First-principles data

* NaGeP in P63mc: PET-MAD-S 1.6 (machine-learned potential) formation energy -0.37 eV/atom
* RhCo₂CuAl₄ in R3̄m, #166: BLYP (remark: doubtful: it includes the strain energy of another functional's geometry) formation energy -0.56 eV/atom
* Y₂BiO₂ in I4/mmm, #139, ε_[100] = +1.2%, uniaxial: r2SCAN meta-GGA lattice constant c 13.47 Å, density 6.871 g/cm³, mean distance to the nearest neighbour 2.486 Å, shortest distance from O to its first shell of neighbours 2.217 Å, longest distance from O to its first shell of neighbours 2.236 Å, mean transverse strain -0.470 %; vs lab value: unstrained Y2BiO2 (ThCr2Si2 type, I4/mmm): a = 3.873, c = 13.236 Å (polycrystal, nominal O content x = 1.1, reductive, powder XRD Rietveld)
* Hf₃Mn₂Pd in P4/mmm, #123, +2% isotropic strain within the (110) plane: DFT (PBEsol) density of states within about 0.2 eV of the Fermi level 0.638 states/eV per atom, energy relative to the unstrained cell 9.670 meV/atom, mean in-plane stress, positive in tension 4.666 GPa
* N₂Te₃O₂ in C2/c, #15: rev-vdW-DF2 volume 17.6 Å³/atom
* SnGeSi₂O₈ in Pm, #6: HSE06 hybrid DFT (remark: doubtful: it includes the strain energy of another functional's geometry) formation energy -2.16 eV/atom
* C₁₆H₆S₆ in C2/c, #15, at 3 gigapascals: rVV10 (remark: without LO-TO splitting) highest zone-center phonon frequency 3186 cm-1
* Ag₄SnBi in F4̄3m, #216: HSE06 hybrid DFT formation energy 0.06 eV/atom
* Sr₂Cu₂Cr₂TeS₅ in Pm, #6: HSEsol net magnetic moment 0.50 μB/atom
* PbFCl-type BaFBr: DFT (PBEsol) (remark: without LO-TO splitting) highest zone-center phonon frequency 264 cm-1
* Co₂Pd₂Cu₃ in Imm2, #44: EAM (force field) bulk modulus 142 GPa
* MnNiS₂O₈ in P3̄m1, #164: HSE12s volume 11.5 Å³/atom
* LuMn₂Sn₂ in I4/mmm, #139: PBEsol+SOC (remark: not the ground state) net magnetic moment 1.35 μB/atom
* Au₅In in P2/m, #10: HSE06 hybrid DFT volume 18.1 Å³/atom
* CrGaB₂O₆ in R3̄, #148, +2.25% axial strain along [0001] at fixed cross-section: HSE06 hybrid DFT calculated band gap 5.02 eV
* Co2GaGe in Fm-3m: DFT (PBEsol) bulk modulus 191 GPa
* C₂H₄O₂SSe in Pc, #7: HISS calculated band gap 4.97 eV
* Fe₅Co₂Ni in Cmm2, #35, ε_[100] = +2%, uniaxial: EAM (force field) volume 11.5 Å³/atom
* Pb₃Cd₂Se₅ in R3̄m, #166: HSE06 hybrid DFT calculated smallest direct gap 1.120 eV
* Fe₃Ni₂ in P3̄m1, #164: PET-OMat-S (machine-learned potential) shear modulus (Hill average) 22.18 GPa, Young's modulus (Hill average) 63.36 GPa, elastic constant C11 184.9 GPa, elastic constant C12 148.5 GPa, elastic constant C13 100.0 GPa, elastic constant C33 257.1 GPa; vs lab value: Fe0.60Ni0.40 (alloy, Fm-3m): shear modulus 72 GPa (paramagnetic-state modulus)
* LaZr2Al in Cmcm: DFT (PBEsol) formation energy -0.14 eV/atom
* Co₃Ni in P6̄m2, #187: EAM (force field) volume 11.0 Å³/atom
* SrCuPb in P63/mmc, on the lattice of SrCuGe: WC density of states within about 0.2 eV of the Fermi level 0.614 states/eV per atom
* CsKGe₂Bi₂ in P3m1, #156: PET-OMat-S (machine-learned potential) elastic constant C44 11.34 GPa, Poisson's ratio (Hill average) 0.276, longitudinal speed of sound in a polycrystal 2.462 km/s, transverse speed of sound in a polycrystal 1.370 km/s, elastic Debye temperature 135.3 K